Computed values

Formula	System	Theory	Remark	Result
amorphous Ga-Zn-O with Ga:Zn = 2:1	O atom (bonded to 1 Ga and 3 Zn; 2.68 Å from the defect) at an O vacancy holding two H (charge 0; as two H on metals; the missing O was bonded to 2 Ga and 2 Zn; nearest metals Zn at 1.7 Å, Ga at 2.0 Å, Ga at 2.2 Å, Zn at 2.4 Å and Zn at 3.5 Å)	HSE06 on r2SCAN geometries	such values missed their lab check; a learned potential made the glass	NQCC C_Q for ¹⁷O 2.01 MHz
amorphous Ga-Zn-O with Ga:Zn = 1:1	O atom (bonded to 2 Ga and 1 Zn at 1.82 to 2.03 Å), defect-free, melt-quenched sample 7	r2SCAN with semicore states	such values missed their lab check; a learned potential made the glass	NQCC C_Q for ¹⁷O 5.78 MHz
amorphous Ga-Zn-O with Ga:Zn = 5:1	O atom (bonded to 3 Ga; 2.90 Å from the defect) at interstitial H (charge -1; as H on metal; nearest metals Ga at 1.5 Å, Zn at 2.0 Å, Ga at 3.0 Å, Ga at 3.3 Å and Ga at 3.3 Å)	HSE06 on r2SCAN geometries	such values missed their lab check; a learned potential made the glass; usually not the lowest form at this charge; includes a lasting rearrangement of the glass	NQCC C_Q for ¹⁷O 6.51 MHz
low-density a-InGaZnO4 model with ρ = 5.53 g·cm⁻³	O atom (bonded to 1 In and 2 Ga; 2.84 Å from the defect) at an O vacancy with one H 2.6 Å away (charge -1; as H on metal; the missing O was bonded to 2 In and 1 Zn; the metals nearest to the vacant site are In at 1.5 Å, In at 1.9 Å, Zn at 3.3 Å, Zn at 3.4 Å and Zn at 3.5 Å)	HSE06 on r2SCAN geometries	such values missed their lab check; a learned potential made the glass; the structure isn't a minimum in HSE06; metals trap two of the electrons, and in HSE06 such forms are almost never as stable as charge +1	NQCC C_Q for ¹⁷O 5.69 MHz
amorphous In-Ga oxide (In:Ga = 1:5)	O atom (bonded to 3 Ga; 2.62 Å from the defect) at interstitial H (charge +1; as a hydroxyl; nearest metals Ga at 2.5 Å, In at 2.6 Å, Ga at 2.6 Å, In at 2.6 Å and Ga at 2.7 Å)	LAK on r2SCAN geometries	such values missed their lab check; a learned potential made the glass	NQCC C_Q for ¹⁷O 4.93 MHz
amorphous In-Zn-O with In:Zn = 1:5	O atom (bonded to 1 In and 3 Zn; 3.66 Å from the defect) at interstitial H (charge -1; as a hydroxyl; nearest metals Zn at 2.3 Å, Zn at 2.5 Å, Zn at 2.5 Å, Zn at 2.5 Å and In at 2.8 Å)	HSE06 on r2SCAN geometries	such values missed their lab check; a learned potential made the glass; it may ionize in a larger cell; metals trap two of the electrons, and in HSE06 such forms are almost never as stable as charge +1; includes a lasting rearrangement of the glass	NQCC C_Q for ¹⁷O -2.73 MHz
amorphous In-Ga-Zn oxide (In:Ga:Zn = 3:2:1)	O atom (bonded to 3 In and 1 Ga; 3.17 Å from the defect) at interstitial H (charge -1; as a hydroxyl; nearest metals In at 2.5 Å, In at 2.6 Å, Ga at 2.6 Å, In at 2.6 Å and In at 2.8 Å)	r²SCAN	such values missed their lab check; a learned potential made the glass; it may ionize in a larger cell; metals trap two of the electrons, and in HSE06 such forms are almost never as stable as charge +1; the sign means little, as η is near 1	NQCC C_Q for ¹⁷O 2.09 MHz; η_Q 0.93
amorphous indium gallium zinc oxide with an atomic ratio of In:Ga:Zn = 3:1:2	O atom (bonded to 1 In and 2 Ga; 3.21 Å from the defect) at interstitial H (charge +1; as a hydroxyl; nearest metals Zn at 2.4 Å, Zn at 2.5 Å, Zn at 2.7 Å, Zn at 2.8 Å and Ga at 3.1 Å)	HSE06 on r2SCAN geometries	such values missed their lab check; a learned potential made the glass	NQCC C_Q for ¹⁷O 5.90 MHz
amorphous In-Zn-O with In:Zn = 2:1	O atom (bonded to 2 In and 2 Zn; 2.75 Å from the defect) at an O vacancy holding two H (charge +2; as one H on metal and a hydroxyl; the missing O was bonded to 3 In and 1 Zn; nearest metals In at 2.1 Å, In at 2.1 Å, In at 2.6 Å, Zn at 2.9 Å and In at 3.2 Å)	HSE06 on r2SCAN geometries	such values missed their lab check; a learned potential made the glass	NQCC C_Q for ¹⁷O -2.32 MHz
amorphous In-Ga-Zn oxide (In:Ga:Zn = 3:1:1)	O atom (bonded to 3 In and 1 Zn; 3.77 Å from the defect) at an O vacancy holding one H (charge +1; as H on metal; the missing O was bonded to 2 In and 2 Zn; nearest metals Zn at 1.9 Å, Zn at 1.9 Å, In at 2.1 Å, In at 2.5 Å and Zn at 3.7 Å)	r²SCAN	such values missed their lab check; a learned potential made the glass	NQCC C_Q for ¹⁷O -1.65 MHz; η_Q 0.30
amorphous Ga-Zn-O with Ga:Zn = 1:5	O atom (bonded to 4 Zn at 1.96 to 2.01 Å), defect-free, melt-quenched sample 6	r2SCAN with semicore states	such values missed their lab check; a learned potential made the glass	NQCC C_Q for ¹⁷O 2.00 MHz
amorphous In-Ga-O with In:Ga = 2:1	O atom (bonded to 4 In; 3.57 Å from the defect) at interstitial H (charge +1; as a hydroxyl; nearest metals In at 2.5 Å, Ga at 2.6 Å, In at 2.6 Å, Ga at 2.8 Å and In at 2.8 Å)	r²SCAN	such values missed their lab check; a learned potential made the glass	NQCC C_Q for ¹⁷O -2.99 MHz; η_Q 0.24
amorphous indium gallium zinc oxide with an atomic ratio of In:Ga:Zn = 1:2:1	O atom (of a hydroxyl; neighbours Ga at 1.89 Å (which has 4 O), Ga at 1.99 Å (5 O); H at 0.980 Å; 0.98 Å from the defect) at interstitial H (charge -1; as a hydroxyl; nearest metals Ga at 2.4 Å, Ga at 2.4 Å, In at 2.8 Å, Ga at 2.9 Å and Ga at 3.0 Å)	LAK on r2SCAN geometries	such values missed their lab check; a learned potential made the glass; it may ionize in a larger cell; metals trap two of the electrons, and in HSE06 such forms are almost never as stable as charge +1; includes a lasting rearrangement of the glass	NQCC C_Q for ¹⁷O 7.87 MHz; η_Q 0.49
amorphous In-Ga-Zn oxide (In:Ga:Zn = 2:1:3)	O atom (bonded to 2 In and 2 Zn; 2.66 Å from the defect) at interstitial H (charge -1; as H on metal; nearest metals Zn at 1.7 Å, Zn at 1.9 Å, Zn at 2.5 Å, Zn at 2.8 Å and Zn at 3.1 Å)	r²SCAN	such values missed their lab check; a learned potential made the glass; usually not the lowest form at this charge; includes a lasting rearrangement of the glass	NQCC C_Q for ¹⁷O -2.01 MHz; η_Q 0.34
amorphous In-Ga oxide (In:Ga = 3:1)	O atom (bonded to 4 In at 2.07 to 2.32 Å), defect-free, quenched sample 6	r2SCAN with semicore states	such values missed their lab check; a learned potential made the glass; the sign means little, as η is near 1	NQCC C_Q for ¹⁷O 1.95 MHz
amorphous In-Ga-O with In:Ga = 1:2	O atom (bonded to 1 In and 2 Ga at 1.90 to 2.07 Å), defect-free, melt-quenched sample 8	r2SCAN with semicore states	such values missed their lab check; a learned potential made the glass	NQCC C_Q for ¹⁷O 4.23 MHz
amorphous In-Zn oxide (In:Zn = 1:2)	O atom (bonded to 1 In and 3 Zn; 2.85 Å from the defect) at an O vacancy holding two H (charge 0; as two H on metals; the missing O was bonded to 1 In and 3 Zn; nearest metals Zn at 1.8 Å, In at 1.8 Å, Zn at 2.2 Å, Zn at 2.7 Å and In at 3.2 Å)	r²SCAN	such values missed their lab check; a learned potential made the glass	NQCC C_Q for ¹⁷O 2.47 MHz; η_Q 0.74
amorphous indium gallium zinc oxide with an atomic ratio of In:Ga:Zn = 2:3:1	O atom (bonded to 1 In, 1 Ga and 1 Zn; 2.82 Å from the defect) at an O vacancy holding one H (charge -1; as H on metal; the missing O was bonded to 3 In; nearest metals In at 1.8 Å, In at 2.3 Å, In at 2.5 Å, Zn at 2.9 Å and Ga at 3.0 Å)	r²SCAN	such values missed their lab check; a learned potential made the glass; metals trap two of the electrons, and in HSE06 such forms are almost never as stable as charge +1	NQCC C_Q for ¹⁷O 2.98 MHz; η_Q 0.57
amorphous indium gallium zinc oxide with an atomic ratio of In:Ga:Zn = 10:1:1	O atom (neighbours In at 2.14 Å (which has 5 O), In at 2.15 Å (5 O), In at 2.26 Å (6 O), In at 2.40 Å (5 O); 2.37 Å from the defect) at an O vacancy (charge +2; the missing O was bonded to 4 In; nearest metals In at 2.1 Å, In at 2.2 Å, In at 2.5 Å, In at 2.6 Å and Zn at 3.4 Å)	r²SCAN	such values missed their lab check; a learned potential made the glass	NQCC C_Q for ¹⁷O 4.27 MHz; η_Q 0.22
amorphous In-Ga-O with In:Ga = 1:1	O atom (bonded to 3 In and 1 Ga at 1.90 to 2.32 Å), defect-free, melt-quenched sample 8	r2SCAN with semicore states	such values missed their lab check; a learned potential made the glass	NQCC C_Q for ¹⁷O -2.85 MHz
amorphous-phase In2O3	O atom (bonded to 3 In; 3.61 Å from the defect) at interstitial H (charge -1; as H on metal; nearest metals In at 1.7 Å, In at 3.1 Å, In at 3.1 Å, In at 3.2 Å and In at 3.5 Å)	LAK on r2SCAN geometries	such values missed their lab check; a learned potential made the glass; usually not the lowest form at this charge; includes a lasting rearrangement of the glass	NQCC C_Q for ¹⁷O 4.93 MHz
amorphous indium gallium zinc oxide with an atomic ratio of In:Ga:Zn = 1:4:1	O atom (bonded to 2 In and 2 Zn; 3.40 Å from the defect) at interstitial H (charge -1; as H on metal; nearest metals In at 1.8 Å, Ga at 2.2 Å, Ga at 2.5 Å, Ga at 2.7 Å and In at 2.8 Å)	LAK on r2SCAN geometries	such values missed their lab check; a learned potential made the glass; usually not the lowest form at this charge; includes a lasting rearrangement of the glass	NQCC C_Q for ¹⁷O 2.54 MHz
amorphous In-Zn-O with In:Zn = 5:1	O atom (bonded to 3 In and 1 Zn; 3.04 Å from the defect) at interstitial H (charge -1; as H on metal; nearest metals In at 1.7 Å, In at 1.8 Å, In at 2.7 Å, Zn at 3.4 Å and Zn at 3.6 Å)	HSE06 on r2SCAN geometries	such values missed their lab check; a learned potential made the glass; usually not the lowest form at this charge	NQCC C_Q for ¹⁷O -2.60 MHz
amorphous Ga2O3	O atom (bonded to 2 Ga at 1.79 to 1.82 Å), defect-free, quenched sample 6	LAK on r2SCAN geometries	such values missed their lab check; a learned potential made the glass; the sign means little, as η is near 1	NQCC C_Q for ¹⁷O -4.34 MHz